Calculations on Ba2VS4 [P21/m] with r2SCAN+rVV10 yield an effective density of states for holes at T = 300 K of 4.9e+20 per cm³, a ΔE to next VB (same spin) of 0.00 eV and a magnitude of the VBM offset between spin channels of 1.62 eV. With r2SCAN+rVV10, we obtain for RbPuGeS<sub>4</sub> [P-1] an effective density of states for holes at T = 300 K of 8.1e+20 per cm³, a ΔE to next VB (same spin) of 0.03 eV and a magnitude of the VBM offset between spin channels of 0.98 eV. With r2SCAN+U, we obtain for CaTiF<sub>5</sub> [P2<sub>1</sub>/c] an effective density of states for holes at T = 300 K of 1.4e+21 per cm³ and a ΔE to next VB (same spin) of 0.00 eV. Calculations on rhodonite (MnSiO<sub>3</sub>) [P-1] with r2SCAN+U yield an effective density of states for holes at T = 300 K of 9.6e+20 per cm³, a ΔE to next VB (same spin) of 0.01 eV and a magnitude of the VBM offset between spin channels of 0.00 eV. With r2SCAN+U, we obtain for RbLiUBr<sub>6</sub> [P-31c] an effective density of states for holes at T = 300 K of 1e+21 per cm³, a ΔE to next VB (same spin) of 0.00 eV and a magnitude of the VBM offset between spin channels of 0.84 eV. Calculations on Li<sub>2</sub>CrF<sub>6</sub> [P2<sub>1</sub>/c] with r2SCAN+U yield an effective density of states for holes at T = 300 K of 9e+20 per cm³, a ΔE to next VB (same spin) of 0.00 eV and a magnitude of the VBM offset between spin channels of 1.24 eV. Calculations on KLi2MoF6 [C2] with r2SCAN+U yield an effective density of states for holes at T = 300 K of 2.4e+21 per cm³ and a ΔE to next VB (same spin) of 0.01 eV. Calculations on monoclinic C₅H₄CoNO₃P [P2₁/c, no. 14] with r2SCAN+rVV10 yield an effective density of states for holes at T = 300 K of 7.9e+20 per cm³, a ΔE to next VB (same spin) of 0.00 eV and a magnitude of the VBM offset between spin channels of 0.07 eV. With DFT (r2SCAN), we obtain for SrYPuO<sub>6</sub> [P-31c] an effective density of states for holes at T = 300 K of 1.6e+20 per cm³, a ΔE to next VB (same spin) of 0.07 eV and a magnitude of the VBM offset between spin channels of 0.12 eV. Calculations on C<sub>16</sub>H<sub>26</sub>Cl<sub>2</sub>CoN<sub>2</sub>O<sub>2</sub> [P-1] with r2SCAN+rVV10 yield an effective density of states for holes at T = 300 K of 1.6e+20 per cm³, a ΔE to next VB (same spin) of 0.08 eV and a magnitude of the VBM offset between spin channels of 0.05 eV. With r2SCAN+U, we obtain for Ni<sub>3</sub>V<sub>2</sub>O<sub>8</sub> [Cmce] an effective density of states for holes at T = 300 K of 1.3e+20 per cm³, a ΔE to next VB (same spin) of 0.01 eV and a magnitude of the VBM offset between spin channels of 0.12 eV. With DFT (r2SCAN), we obtain for Ba<sub>2</sub>MnS<sub>3</sub>F<sub>2</sub> [Pnma] an effective density of states for holes at T = 300 K of 3.6e+20 per cm³, a ΔE to next VB (same spin) of 0.00 eV and a magnitude of the VBM offset between spin channels of 0.94 eV. Calculations on Ba<sub>2</sub>V<sub>3</sub>F<sub>12</sub> [P-1] with r2SCAN+U yield an effective density of states for holes at T = 300 K of 1.5e+21 per cm³ and a ΔE to next VB (same spin) of 0.69 eV. With r2SCAN+U, we obtain for Na<sub>2</sub>NiV<sub>2</sub>O<sub>4</sub>F<sub>6</sub>·2H<sub>2</sub>O [P2<sub>1</sub>/c] an effective density of states for holes at T = 300 K of 3.4e+20 per cm³, a ΔE to next VB (same spin) of 0.00 eV and a magnitude of the VBM offset between spin channels of 0.13 eV. With r2SCAN+U, we obtain for Pr<sub>4</sub>V<sub>5</sub>Si<sub>4</sub>O<sub>22</sub> [P-1] an effective density of states for holes at T = 300 K of 2.2e+20 per cm³, a ΔE to next VB (same spin) of 0.01 eV and a magnitude of the VBM offset between spin channels of 2.31 eV. Calculations on Ba7Ag(BO3)6 [P-1] with DFT (r2SCAN) yield an effective density of states for holes at T = 300 K of 3.3e+20 per cm³, a ΔE to next VB (same spin) of 0.14 eV and a magnitude of the VBM offset between spin channels of 0.20 eV. With r2SCAN+U, we obtain for LiSrMoF6 [P312] an effective density of states for holes at T = 300 K of 2.4e+21 per cm³ and a ΔE to next VB (same spin) of 0.00 eV. With r2SCAN+rVV10, we obtain for KAgAuBr6 [P1] an effective density of states for holes at T = 300 K of 2e+20 per cm³, a ΔE to next VB (same spin) of 0.50 eV and a magnitude of the VBM offset between spin channels of 0.46 eV. Calculations on Rb<sub>3</sub>Np(PO<sub>4</sub>)<sub>2</sub> [C2/m] with DFT (r2SCAN) yield an effective density of states for holes at T = 300 K of 9.8e+20 per cm³ and a ΔE to next VB (same spin) of 0.00 eV. Calculations on CsCaMnCl<sub>6</sub> [C2] with r2SCAN+U+rVV10 yield an effective density of states for holes at T = 300 K of 6.4e+20 per cm³, a ΔE to next VB (same spin) of 0.54 eV and a magnitude of the VBM offset between spin channels of 0.61 eV. With DFT (r2SCAN), we obtain for Rb<sub>2</sub>RhNp<sub>3</sub>O<sub>12</sub> [P-1] an effective density of states for holes at T = 300 K of 1.4e+20 per cm³, a ΔE to next VB (same spin) of 0.03 eV and a magnitude of the VBM offset between spin channels of 0.10 eV. Calculations on Rb<sub>2</sub>NaAmBr<sub>6</sub> [Fm-3m] with r2SCAN+rVV10 yield an effective density of states for holes at T = 300 K of 5.4e+20 per cm³, a ΔE to next VB (same spin) of 0.00 eV and a magnitude of the VBM offset between spin channels of 0.99 eV. Calculations on KVSe2 [R-3m] with DFT (r2SCAN) yield an effective density of states for holes at T = 300 K of 2.3e+20 per cm³, a ΔE to next VB (same spin) of 0.38 eV and a magnitude of the VBM offset between spin channels of 0.31 eV. With r2SCAN+U, we obtain for Eu<sub>2</sub>ZnNiO<sub>6</sub> [P2<sub>1</sub>/c] an effective density of states for holes at T = 300 K of 1.1e+21 per cm³, a ΔE to next VB (same spin) of 0.00 eV and a magnitude of the VBM offset between spin channels of 0.27 eV.